Simulation summary

We ran HSE06 on a H–Na defect pair (Hᵢ–Na_Cd) in cadmium telluride (CdTe) (most favourable atomic arrangement for each defect charge) (remark: not checked against measurements) and found that its lowest principal value of the elastic dipole (positive if it expands the crystal) (charge 0) is 0.2 eV, its middle principal value of the elastic dipole (positive if it expands the crystal) (charge 0) is 4.1 eV and its highest principal value of the elastic dipole (positive if it expands the crystal) (charge 0) is 4.1 eV.
When a vacancy–Ti defect pair (V_O–Ti_Hf) in hafnon (hafnium orthosilicate) (most favourable atomic arrangement for each defect charge) is calculated with HSE06 (remark: not checked against measurements), the lowest principal value of the elastic dipole (positive if it expands the crystal) (charge 0) is -17.7 eV, the middle principal value of the elastic dipole (positive if it expands the crystal) (charge 0) is -13.1 eV and the highest principal value of the elastic dipole (positive if it expands the crystal) (charge 0) is -12.9 eV.
When a H–Ca defect pair (Hᵢ–Ca_Al) in aluminum nitride (AlN) (most favourable atomic arrangement for each defect charge) is calculated with r²SCAN (remark: not checked against measurements), the lowest principal value of the elastic dipole (positive if it expands the crystal) (charge 0) is 15.3 eV, the middle principal value of the elastic dipole (positive if it expands the crystal) (charge 0) is 19.8 eV and the highest principal value of the elastic dipole (positive if it expands the crystal) (charge 0) is 19.8 eV.
When As on C's site next to interstitial C in C (Fd-3m) (in its lowest form at each charge) is calculated with DD-r2SCAN, the lowest principal value of the elastic dipole (positive if it expands the crystal) (charge 0) is 36.4 eV, the middle principal value of the elastic dipole (positive if it expands the crystal) (charge 0) is 49.0 eV and the highest principal value of the elastic dipole (positive if it expands the crystal) (charge 0) is 97.9 eV.
When Rh replacing Sn in cassiterite (stannic oxide) (most favourable atomic arrangement for each defect charge) is calculated with r²SCAN (remark: not checked against measurements), the lowest principal value of the elastic dipole (positive if it expands the crystal) (charge -1, Fermi level at the valence band top) is -3.0 eV, the middle principal value of the elastic dipole (positive if it expands the crystal) (charge -1, Fermi level at the valence band top) is -2.3 eV and the highest principal value of the elastic dipole (positive if it expands the crystal) (charge -1, Fermi level at the valence band top) is -1.4 eV.
We ran HSE06 on an O–Hf defect pair (Oᵢ–Hf_Al) in alpha-aluminum oxide (most favourable atomic arrangement for each defect charge) (remark: the supercell may bias an open shell's anisotropy; not checked against measurements) and found that its lowest principal value of the elastic dipole (positive if it expands the crystal) (charge +2, Fermi level at the valence band top) is 25.5 eV, its middle principal value of the elastic dipole (positive if it expands the crystal) (charge +2, Fermi level at the valence band top) is 26.2 eV and its highest principal value of the elastic dipole (positive if it expands the crystal) (charge +2, Fermi level at the valence band top) is 44.5 eV.
When a complex of vanadium replacing Si and As replacing Si in 4H-silicon carbide (most favourable atomic arrangement for each defect charge) is calculated with DD-r2SCAN (remark: not checked against measurements), the lowest principal value of the elastic dipole (positive if it expands the crystal) (charge 0) is 9.3 eV, the middle principal value of the elastic dipole (positive if it expands the crystal) (charge 0) is 12.8 eV and the highest principal value of the elastic dipole (positive if it expands the crystal) (charge 0) is 13.0 eV.
We ran DD-r2SCAN on Cr replacing Zn in zinc-blende ZnS (most favourable atomic arrangement for each defect charge) (remark: not checked against measurements) and found that its lowest principal value of the elastic dipole (positive if it expands the crystal) (charge +1, Fermi level at the valence band top) is 0.4 eV, its middle principal value of the elastic dipole (positive if it expands the crystal) (charge +1, Fermi level at the valence band top) is 0.8 eV and its highest principal value of the elastic dipole (positive if it expands the crystal) (charge +1, Fermi level at the valence band top) is 5.0 eV.
We ran r²SCAN on a Fe–C defect pair (Fe_Ga–C_O) in beta-gallium(III) oxide (C2/m) (most favourable atomic arrangement for each defect charge) (remark: the supercell may bias an open shell's anisotropy; not checked against measurements) and found that its lowest principal value of the elastic dipole (positive if it expands the crystal) (charge +1, Fermi level at the valence band top) is -4.9 eV, its middle principal value of the elastic dipole (positive if it expands the crystal) (charge +1, Fermi level at the valence band top) is 8.8 eV and its highest principal value of the elastic dipole (positive if it expands the crystal) (charge +1, Fermi level at the valence band top) is 9.4 eV.
We ran PBEsol on a vacancy–W defect pair (V_Ge–W_Ge) in tetragonal germania (in the lowest-lying minimum on its diffusion path) (remark: not checked against measurements) and found that its lowest principal value of the elastic dipole (positive if it expands the crystal) (charge -2, Fermi level at the valence band top) is 5.4 eV, its middle principal value of the elastic dipole (positive if it expands the crystal) (charge -2, Fermi level at the valence band top) is 16.8 eV and its highest principal value of the elastic dipole (positive if it expands the crystal) (charge -2, Fermi level at the valence band top) is 16.8 eV.
We ran HSE06 on Ge on La's site next to N on O's site in hexagonal La2O3 (P-3m1) (in its lowest form at each charge) (remark: the supercell may bias an open shell's anisotropy; not checked against measurements) and found that its lowest principal value of the elastic dipole (positive if it expands the crystal) (charge +3, Fermi level at the valence band top) is -4.3 eV, its middle principal value of the elastic dipole (positive if it expands the crystal) (charge +3, Fermi level at the valence band top) is 4.8 eV and its highest principal value of the elastic dipole (positive if it expands the crystal) (charge +3, Fermi level at the valence band top) is 8.6 eV.
When a Mg–Ge defect pair (Mg_Si–Ge_Si) in alpha-quartz silicon dioxide (most favourable atomic arrangement for each defect charge) is calculated with r²SCAN (remark: the supercell may bias an open shell's anisotropy; not checked against measurements), the lowest principal value of the elastic dipole (positive if it expands the crystal) (charge -1, Fermi level at the valence band top) is 1.4 eV, the middle principal value of the elastic dipole (positive if it expands the crystal) (charge -1, Fermi level at the valence band top) is 2.5 eV and the highest principal value of the elastic dipole (positive if it expands the crystal) (charge -1, Fermi level at the valence band top) is 8.2 eV.